Calculated properties

DFT-r2SCAN run on amorphous Ga-Zn oxide (Ga:Zn = 1:2), Zn atom (bonded to 3 O; to 4 O without the defect; 2.59 Å from the defect) at an O vacancy holding one H (charge +1; as H on metal; the missing O was bonded to 1 Ga and 3 Zn; nearest metals Ga at 1.7 Å, Zn at 2.2 Å, Zn at 2.3 Å, Zn at 2.6 Å and Zn at 3.4 Å) (remark: such values missed their lab check; a learned potential made the glass) finished: QCC C_Q for Zn-67 = 49.2 MHz, electric field gradient asymmetry parameter = 0.68
rev-vdW-DF2 run on adsorbate-free wurtzite-structure ZnO(10-10), ordered monolayer of the carboxylic acid C8H8O2 (R-COOH → RCOO* + H*, R = benzyl, H* on a surface anion), 2.98 molecules per square nanometre, with 1 in the computational cell (remark: not checked against measurements) finished: reaction energy per molecule relative to the uncoated surface and gas-phase molecules (negative = favorable) = -2.68 eV, monolayer formation energy per unit area from the uncoated surface and the gas (negative if favourable) = -8.0 eV/nm²
ωB97X-D3(BJ) run on gaseous MnCp(CO)(CNMe)⁺, sextet, cation of: carbonyl(cyclopentadienyl)(methyl isocyanide)manganese (remark: a ground state's spin is unsure) finished: shortest Mn–C bond length (central atom to ligand) = 2.174 angstrom, center-to-ligand d_max(Mn–C) = 2.458 angstrom, angle C-Mn-C = 96 °, minimum carbon–manganese–cyclopentadienyl angle = 114 °, largest C–Mn–Cg angle (Cg = Cp ring centroid) = 149 °
PBEsol ΔSCF on r2SCAN+rVV10 geometries run on aminated monoclinic HfO2(001), with 3.8 bridging NH2 and 3.8 bridging OH per nm², C atom (bonded to 3 H and O) of intact adsorbed MeOH, coverage 0.95 per nm² (remark: its lab check passed, but had no case like this; the surface is metastable, as it has a lower form) finished: binding energy Eb of the carbon 1s level with respect to the vacuum level of the surface without adsorbates (calibrated to one measured line) = 291.68 eV
DFT-r2SCAN run on amorphous Ga-Zn oxide (Ga:Zn = 1:1), H atom (neighbours Ga at 1.60 Å (which has 4 O), Zn at 1.84 Å (3 O); nearest O at 2.80 and 2.81 Å) at an O vacancy holding one H (charge +1; as H on metal; the missing O was bonded to 2 Ga and 1 Zn; nearest metals Ga at 1.8 Å, Zn at 2.0 Å, Ga at 3.1 Å, Ga at 3.5 Å and Zn at 3.6 Å) (remark: such values missed their lab check, which had only other elements; a learned potential made the glass) finished: C_Q (e²qQ/h) of ²H = 0.087 MHz, electric field gradient asymmetry parameter = 0.10
PBEsol on HSE06 geometries run on wurtzite gallium nitride (space group P6_3mc), substitutional rhodium on the gallium site (Rh_Ga), charge 0, spin 1, about C3v symmetry, nucleus: N with 3 Ga at 1.96 Å and 1 Rh at 1.99 Å, 1.99 Å from the atom with the most spin finished: isotropic ¹⁴N hfcc = -0.55 MHz, axial part b of the ¹⁴N hyperfine interaction (A∥ = a_iso + 2b) = -0.87 MHz, ¹⁴N quadrupole coupling constant e²qQ/h = 2.07 MHz, Voronoi atomic spin population ρ = 0.036 electrons
PBEsol on r2SCAN geometries run on NbSi2 (niobium disilicide) (space group P6_222), substitutional osmium on the niobium site (Os_Nb), rich limits from the elemental reference phases or the onset of spontaneous vacancy formation, neglecting secondary compound phases (remark: not checked against measurements) finished: solution energy of Os under Nb-rich conditions, relative to bulk Os = 1.25 eV, solution energy of Os under Si-rich conditions, relative to bulk Os = -0.73 eV
DFT-r2SCAN run on initially bare TiN(100), then modified (N replaced by 3 F: 1.4 per nm²), recoil ejection of TiF2 from the surface, kick along the outward normal to the group TiF2 as a whole with ligands that it shared with its neighbours, which has 4 Ti-N and 4 F-Ti bonds to the surface and whose Ti lies 1.79 Å below the highest atom, 0.71 nm² cell at 0 K (remark: not checked against measurements) finished: frozen-fragment dissociation energy for loss of neutral TiF2 = 9.13 eV
r2SCAN ΔSCF on r2SCAN+rVV10 geometries run on bare Co(0001) surface, surface Co atom (bonded to 9 Co, and to Cl of the adsorbate; 0.1 Å above the adsorbate-free surface's top heavy atom; one of 6 alike) beside intact adsorbed TiCl4, at a coverage of 1.19/nm² (remark: its lab check passed, but had no case like this; its calibration, in a metal, may not carry over; about the mean of a spin-split line) finished: Co 2p3/2 BE (vs. EF, one-point calibration to experiment) = 778.22 eV
B3LYP-D4/C-PCM with no outer waters run on [Hf(C2H3NO2)(OH)4]2- in aqueous media, distorted octahedral, singlet, ligand bound by 1 O on N and 1 carbonyl O; ligand, in any protonation state: acetohydroxamate finished: highest vibrational wavenumber in the harmonic approximation = 3835 1/cm
DFT-r2SCAN run on Sn diffusion along the coincidence interface of Cu(111) with C-terminated 3C-SiC(-1-1-1), 13:9 surface unit cells, twist angle 13.9°, in-plane strain in SiC of -1.4% and -1.4% (remark: this method missed its lab check; an idealized interface) finished: activation energy for diffusion along [-101] (including any defect formation energy) = 1.61 eV, activation energy for diffusion along [1-21] (including any defect formation energy) = 1.61 eV, change in diffusion activation energy from bulk to boundary (direction of lowest activation energy) = -0.06 eV, Ea,gb(min) − Ea,bulk + ΔE_seg = -0.36 eV
r2SCAN with half a core hole run on amorphous oxide with a metal composition of In:Ga:Zn = 10:1:1, O atom (neighbours Ga at 1.89 Å (which has 4 O), In at 2.13 Å (5 O), In at 2.19 Å (6 O)), quenched structure 5, no defects, broadening of 1 eV, energy axis shifted so the ZnO peak matches experiment (remark: not checked against measurements; a learned potential made the glass) finished: maximum cross-section σ_max of the 1st of 3 O K-edge absorption peaks = 0.92 Mb, cross section at the 2nd of 3 maxima in the O K-edge NEXAFS = 1.17 Mb, σ_peak (O K-edge XAS, peak 3 of 3) = 0.44 Mb
r2SCAN+rVV10 run on planar-constrained hexagonal h-GaN with 8.33% of the cations replaced by Mg and 8.33% by Ti, +2% biaxial strain relative to the wurtzite phase's (0001) plane, one Ga40Mg4Ti4N48 SQS cell finished: volume per cation = 21.96 Å3, lattice constant ratio (c/a) = 1.453, mean biaxial stress (tension positive) = -9.4 GPa
DFT-PBEsol run on N diffusion along the Σ7 (321)[-111] symmetric tilt grain boundary in bcc Ta (remark: the same calculation in r2SCAN missed its lab check) finished: activation energy for diffusion along [-111] (including any defect formation energy) = 1.30 eV, activation energy for diffusion along [1-45] (including any defect formation energy) = 2.21 eV, change in diffusion activation energy from bulk to boundary (direction of lowest activation energy) = -0.25 eV, Ea,gb(min) − Ea,bulk + ΔE_seg = -0.66 eV
DFT-r2SCAN run on Co at the coincidence-site interface formed by joining Mo(110) to Ru(0001), 1 solute per 1.05 nm², 15:16 surface unit cell match, twist angle 24.7°, Ru strain 3% and 0.9% (remark: not checked against measurements; an idealized interface, with no sites tried inside the Ru) finished: min E_seg vs. substitutional solute in bulk Mo (E_seg < 0: segregation favored) = -0.38 eV
PBEsol on HSE06 geometries run on monoclinic zirconium dioxide (space group P2_1/c), substitutional chlorine on the oxygen site paired with substitutional yttrium on the zirconium site (Cl_O–Y_Zr), charge +1, spin 1/2, on the O site with 3 Zr at a mean 2.09 Å, about C1 symmetry, nucleus: Zr with 7 O at 2.04 to 2.28 Å, 2.21 Å from the atom with the most spin (remark: this charge is never the stable one; the isotropic part lacks core polarization) finished: ⁹¹Zr dipolar hyperfine term T (A∥ = a_iso + 2T) = 0.34 MHz
DFT-PBEsol run on (2×1) reconstruction of clean Si(001), band of the bend of SnH bonded to three Si (2 modes per cell) at the reacting site after the step AsH3(g) → AsH2* + H* (at the two atoms of one dimer (bare Si and bare Sn)), 2.4 nm² supercell (remark: the product may have lower forms) finished: intensity-weighted band centre (harmonic) = 441 1/cm
DFT-PBEsol run on polar orthorhombic (Pca21) ZrO2 with Mg on 3.12% of the cation sites and Ta on 6.25% of the cation sites, zero stress, single Zr29Ta2MgO64 SQS, lowest-energy unconstrained switching path found, 32 f.u. reversed (remark: not checked against measurements) finished: energy barrier to polarisation reversal, ΔEb = 35.4 meV per formula unit
DFT-PBEsol run on (101)-oriented alpha-cristobalite SiO2 with 4.9 Q3 Si-OH surface sites per nm², band of the bend of OH bonded to Si (mixed with the bend of OH bonded to Ga; the lower in wavenumber of 2 such; 2 modes per cell) at the reacting site before the step Ga-O-H* + HfCl4 → Ga-O-HfCl3* + HCl (earlier: GaMe3 binds at O-H and loses Me as CH4, then H2O replaces the grafted group's Me with OH, releasing CH4 (twice)), 1.6 nm² supercell (remark: not checked against measurements; another conformer than in r2SCAN+rVV10; rough, from few k-points) finished: IR intensity per cell summed over both in-plane directions = 39 km/mol
DFT (LDA) run on zb-AlN:Be,Ge with Be on 25% and Ge on 25% of cation sites, relaxed lattice parameters and positions (zero stress), one Al24Be12Ge12N48 SQS, no configurational averaging (remark: not checked against measurements) finished: relative energy (wurtzite phase = 0) = 14.7 meV per formula unit
DFT-r2SCAN run on rearranged form of amorphous Al2O3 with F, then modified (O replaced by 2 F: 0.9 per nm²), recoil ejection of AlF2 from the surface, recoil group: whole AlF2, direction: outward normal, Al-O bonds to surface: 2, depth of group's Al below highest atom: 1.32 Å, cell: 1.11 nm², temperature: 0 K (remark: not checked against measurements; a learned potential made the glass) finished: frozen-fragment dissociation energy for loss of neutral AlF2 = 7.73 eV
optB88-vdW//rev-vdW-DF2 run on reaction Ir(PF3)* → Ir* + PF3* on Si-terminated IrSi(011) (axes b < a < c) precovered with 10.2 P per nm², 1.57 nm² surface supercell (remark: the same calculation in rev-vdW-DF2 missed its lab check on clean surfaces' barriers; the surface itself rearranges; the layer rearranges into a higher form than its reference, and a lower one may exist; an adsorbed state may be short-lived) finished: reverse activation barrier from the separately adsorbed products = 0.42 eV
r2SCAN+rVV10 with HSE06 band edges run on antimonselite (antimony triselenide), substitutional chlorine on the selenium site (Cl_Se), Wyckoff 4c, CN = 3 (Sb), d_avg = 2.76 Å (remark: a lower state may be missing; this method missed its lab check) finished: (+/-) defect level above the top of the valence band = 1.21 eV, (+/-) defect level below the bottom of the conduction band = 0.21 eV
r2SCAN+rVV10 run on planar-constrained hexagonal h-GaN with 25% of the cations replaced by Be and 25% by Sn, relaxed lattice parameters and positions (zero stress), one Ga24Be12Sn12N48 SQS, no configurational averaging (remark: not checked against measurements) finished: relative energy (wurtzite phase = 0) = 354.1 meV per formula unit
DFT-r2SCAN run on Ag substituting for Ni in amorphous Ni50Ta50, site-averaged (remark: not checked against measurements; a learned potential made the glass; only 2 sites gave a value) finished: energy of substitution with Ag and Ni chemical potentials taken from the bulk elements = 1.82 eV
rev-vdW-DF2//r2SCAN+rVV10 run on Si0.5Ge0.5(100)-(2×1), with one H on each dimer atom, etch step (*Ge)(*Si)(*SiH)GeH + HF(g) → (*Ge)(*Si)GeHF + *SiH2 (HF breaking the Ge-Si dimer bond), at the Ge that starts bonded to H at 1.54, Si at 2.40, Si at 2.46 and Ge at 2.44 Å, whose 2.46 Å bond breaks, 1.22 nm² cell (remark: r2SCAN+rVV10 missed its lab check on barriers; one random arrangement of the alloy) finished: barrier height ΔE‡ above the adsorbed pre-reaction complex = 1.41 eV, saddle-point energy relative to the separated-reactant asymptote = 1.21 eV, reverse barrier height = 1.64 eV, overall barrier height (largest energy of any state relative to any preceding state) = 1.41 eV
DFT-r2SCAN run on amorphous Ga-Zn oxide (Ga:Zn = 1:5), O atom (bonded to 1 Ga and 3 Zn; 3.51 Å from the defect) at interstitial H (charge +1; as a hydroxyl; nearest metals Ga at 2.4 Å, Zn at 2.4 Å, Zn at 2.5 Å, Ga at 2.6 Å and Zn at 2.7 Å) (remark: such values missed their lab check; a learned potential made the glass) finished: ¹⁷O C_Q = -2.09 MHz, electric field gradient asymmetry parameter = 0.34
rev-vdW-DF2 run on pristine Mo(110), band of the antisymmetric C-H stretch of CH3 bonded to three Mo (one mode per cell) at the reacting site after the step GaMe3 → GaMe2* + Me*, 1.1 nm² supercell (remark: not checked against measurements; the product may have lower forms) finished: out-of-plane IR intensity per cell = 0.0 km/mol
ωB97X-D3(BJ) run on the transition state of the gas-phase ligand exchange BCl3 + Si(CH3)3(N(CH3)2) → BCl2N(CH3)2 + SiCl(CH3)3, singlet path finished: Si···Cl separation in the nascent bond = 2.29 angstrom, Si–Cl Mayer bond order (forming bond) = 0.68
binary-encounter-Bethe (BEB) theory on G0W0 levels//ωB97X-D3(BJ) run on gaseous HfCl2(OiPr), name: dichloro(isopropoxo)hafnium (remark: not checked against measurements) finished: maximum of the total ionization cross section σ_ion(E) for electron collisions = 21.7 Å², electron energy at the ionization cross section maximum = 72 eV
HSE06 ΔSCF on r2SCAN geometries run on amorphous In-Ga-Zn oxide (In:Ga:Zn = 2:3:1), O atom (neighbours Ga at 1.84 Å (which has 4 O), Zn at 1.90 Å (4 O), In at 2.05 Å (3 O); 2.58 Å from the defect) at an O vacancy holding one H (charge -1; as H on metal; the missing O was bonded to 3 In; nearest metals In at 1.8 Å, In at 2.3 Å, In at 2.5 Å, Zn at 2.9 Å and Ga at 3.0 Å) (remark: not checked against measurements; a learned potential made the glass; metals trap two of the electrons, and in HSE06 such forms are almost never as stable as charge +1; without the cell's charged background, about 0.2 eV higher per unit of positive charge) finished: O 1s core-level shift (CLS) from the mean O binding energy in the pristine film = -0.24 eV
r2SCAN+rVV10 on rev-vdW-DF2 geometries run on bare NiAl(110), ordered monolayer of the phosphonic acid C6H2F5O3P (R-PO(OH)2 → RPO3H* + ½ H2, R = pentafluorophenyl), 4.33 molecules per nm², 2 per cell (remark: this kind of calculation missed its lab check; such changes were mostly too negative) finished: coating-induced work function change = -0.59 eV